Simulation summary

According to r²SCAN, the lithium manganese nickel silicide LiMnNiSi (space group F-43m) has a crystallographic density Dx of 5.31 g/cm³, an energy above the lowest-energy combination of other phases of 24 meV per atom, an atomisation energy per atom of 3.92 eV/atom and a DOS(EF) of 0.16 per eV per atom.